First-principles data

Q: What does r²SCAN give for NaBC (P6_3/mmc)?
A: The volumetric mass density is 2.68 g cm⁻³, the decomposition energy (negative if stable) is 25 meV atom⁻¹ and the E_coh is 5.08 eV per atom.

Task: estimate the r²SCAN+U+rVV10 result for CuSeO4 (P-1).
Answer: volumetric mass density 4.85 g cm⁻³ and decomposition energy (negative if stable) 29 meV atom⁻¹